Computed values

compound, symmetry, method, result
Ba2InSbO, P21/m, r2SCAN+rVV10, nearest neighbours (In–O) 2.16 Å; nearest neighbours (Ba–O) 2.46 Å; nearest neighbours (In–Sb) 3.01 Å
Sr3YbI8, Cm, r2SCAN+rVV10, nearest neighbours (Yb–I) 3.08 Å; nearest neighbours (Sr–I) 3.22 Å